Computed values

hydroxylated (-111) surface of monoclinic ZrO2 with 4.5 bridging OH groups per nm², surface Zr atom (bonded to 6 O, and to O of the adsorbate; 1.6 Å below the adsorbate-free surface's top heavy atom; one of 2 alike) beside intact adsorbed HCOOH, areal coverage of 0.75 per square nanometer / r2SCAN ΔSCF on r2SCAN+rVV10 geometries (remark: its lab check passed, but had no case like this; its calibration, in a metal, may not carry over; at best metastable, as a reacted form is lower; a bond of the surface opens; less sure for a transition metal in a compound) / Zr 3d5/2 core ionization energy (relative to the vacuum level of the surface with no adsorbate, calibrated using one experimental peak): 186.31 eV